Calculations on an N atom (bonded to 2 C and Ta) of intact adsorbed Ta(NtBu)(NEt2)3 on pristine Mo(110) (adsorbate coverage of 0.65 per nm²) with r2SCAN+rVV10 yield a shortest bond length N-C of 1.45 Å, a longest bond length N-C of 1.46 Å, a bond length N-Ta of 2.03 Å and a height above the adsorbate-free surface's top heavy atom of 3.8 Å.
Calculations on an N atom (in C4H13N2OSn; bonded to 2 C and Sn) of the adsorbed product of the step O-Sn(NMe2)3* + H2O → O-Sn(NMe2)2(OH)* + HNMe2 (earlier: Sn(NMe2)4 binds at O-H and loses NMe2 as HNMe2) on ZnO(0001) (wurtzite, hydroxylated, 5.6 bridging OH/nm²) (adsorbate coverage of 0.92 per nm²) with r2SCAN+rVV10 (remark: the slab has an unscreened polarization field; the product may have lower forms) yield a shortest bond length N-C of 1.45 Å, a longest bond length N-C of 1.46 Å, a bond length N-Sn of 2.03 Å and a height above the adsorbate-free surface's top heavy atom of 3.3 Å.